Computed values

compound & symmetry & case & method & remark & result \\
\hline
La3IrPd2Sn3 & P-62m & (10-10) surface, 6.5 Å film & HSE06 & - & computed electronic band gap 0.00 eV \\
ordered Sc₀.₅In₀.₂₅Al₀.₂₅N & P4/mmm, tetragonal & neutral scandium vacancy, 32-atom cell & r²SCAN & doubtful: the moment doesn't fit the electron count, so bands are partly filled on this k-mesh & total magnetization of the cell 1.825 Bohr magnetons; maximum spin magnetic moment on a single atom 0.568 Bohr magnetons \\